Calculated properties

crystal	space group	case	theory	remark	effective mass of electrons [m0]	experiment
TiGeSi₂N₄O₂	P1, no. 1	-	GLLB-SC	doubtful	1.60	-
TiBr4	C2/c	-	GGA-PBE	-	3.50	-
KBiTi₂O₆ (potassium bismuth titanium oxide)	Fm3̄m, no. 225	at 4 gigapascals	GGA-PBE	-	0.29	-
ordered BaZr₀.₅Ti₀.₅O₃	Pmm2, no. 25	+1.5% [001] uniaxial strain, lateral dimensions fixed	GGA-PBEsol	-	0.71	-
lutetium orthotantalate (LuTaO₄)	P4̄m2, no. 115	-	GGA-PBE	doubtful	0.71	-
rhombohedral barium titanium oxide	-	-	GLLB-SC	-	1.20	BaTiO3 (P4mm): electron mass 6.5 m_e
PbSi5N8	R-3m	-	GGA-PBE	-	0.30	-
ordered Sc₀.₃₇₅Al₀.₆₂₅N	Cm, no. 8	-	GGA-PBEsol	doubtful	0.37	-
SnMgO₂ (tin magnesium oxide)	-	freestanding sheet, biaxial strain ε∥ = +1%	DFT-LDA	doubtful: it relaxed to a cell whose proportions differ from the given one's by over 8%	0.80	-
Cs₂TeBr₃I₃	R3m, no. 160	-	GGA-PBE	doubtful	0.34	-
Pb₂TiSnO₆ (lead titanium tin oxide)	I4mm, no. 107	at 6 gigapascals	GGA-PBE	-	0.32	-
Pt4S5Se3	Cm	-	GGA-PBEsol	doubtful	0.31	-
vacancy-ordered double perovskite Rb2SnCl6	Fm-3m	-1.5% uniaxial strain along [110]	r²SCAN	-	0.52	-
ordered Sr₀.₅Ca₀.₅TiO₃	I4̄2m, no. 121	-3.6% isotropic strain within the (001) plane	r²SCAN+D3(BJ)-ATM	doubtful	0.97	-
LiMg₆InO₈ (lithium magnesium indium oxide)	P4/mmm, no. 123	-	mBJ	-	0.50	-
ordered Sc₀.₁₂₅Ga₀.₁₂₅Al₀.₇₅N	C2/m, no. 12	-0.75% isotropic strain within the (100) plane	GGA-PBEsol	-	0.62	-
gallium monosulfide (GaS)	-	freestanding sheet	GGA-PBEsol	-	0.21	-
ordered Cd₀.₇₅Zn₀.₂₅Se₀.₅Te₀.₅	Cm, no. 8	uniaxial strain ∥ [001]: -3%	DFT-LDA	-	0.05	-
defect chalcopyrite ZnGa2Te4	I-4	-	DFT-LDA	-	0.09	-
B₃PAsSb	P3m1, no. 156	-	GGA-PBEsol	-	0.31	-
CuInBr₄ (copper indium bromide)	C2/m, no. 12	fixed CuGaBr₄ cell	PBE+D3(BJ)	doubtful	0.78	-
Cs₃ZnCl₅ (cesium zinc chloride)	I4/mcm, no. 140	uniaxial strain ∥ [100]: +1.5%	GGA-PBE	-	0.42	-
Pb₂SnZr₃O₉ (lead tin zirconium oxide)	P3̄m1, no. 164	fixed Pb₂SnTi₃O₉ cell	GGA-PBEsol	-	0.23	-
YAlGa₂N₄ (yttrium aluminum gallium nitride)	I4̄, no. 82	uniaxial strain ∥ [001]: +0.8%	mBJ	-	0.32	-